DFT results

formula, system, functional, remark, AR [fΩ m²], "average electron reflection coefficient, incident from the bottom Ta [%]", R̄ for electrons incident from the upper MoSi2 [%], Landauer conductance per unit area [×10¹⁵ S/m²]
bcc Ta(110) / C11b MoSi2(110) junction, "bottom-to-top order, 7:3 surface-cell match, maximum strain 1.6%, 6° twist between close-packed rows of successive crystals", PBEsol + Landauer transport, "the same calculation in r2SCAN missed its lab check on sharp joins of pure metals; an idealized interface; sensitive to the cell, as the crystal has few channels", 7.74, 95.3, 31.5, 0.08193